Computed values

KBi₅Nb₄O₁₈ in Cm by r2SCAN → E_form -2.21 eV per atom
Ba₂CoO₄ in P2₁/c, native oxygen interstitial (Oᵢ) by r2SCAN+U → interstitial oxygen binding energy -0.57 eV, volume change on inserting one O atom 15.0 Å³, change in total magnetic moment of the cell on adding one O atom 0.00 μB, unsigned volume change induced by one extra oxygen atom 14.98 Å³
CoOs₂B₂ in P4/mbm by r2SCAN (remark: the magnetic order is undecided) → max. atomic moment 0.32 μB, magnetization 0.00 T, Fermi-level spin polarization magnitude 0.00 %, FM stabilisation energy against the most favourable competing order -1 meV per magnetic atom
Ti₃Re₂Tl in P4/mmm by r2SCAN → V/N 16.5 A^3/atom
NiMn₂N₂ in I4/mmm by r2SCAN → V/N 9.7 A^3/atom
dicalcium germanate in Pnma, ion: H, by: interstitial, directions: 3 by r2SCAN (on a learned potential's structures, which DFT didn't relax again where its forces were small, with any size correction from that potential's own relaxations) → hydrogen interstitial migration energy for three-dimensional diffusion 0.951 eV
Cu₃PdO₆ in P2/m, (001)-oriented surface, slab: large by r2SCAN → DFT-r2SCAN adsorption energy of atomic hydrogen -2.14 eV
Nb₃AsSe₃ in P6₃/m, neutral vacant selenium site (VSe), Se-rich by r2SCAN → defect formation energy 3.72 eV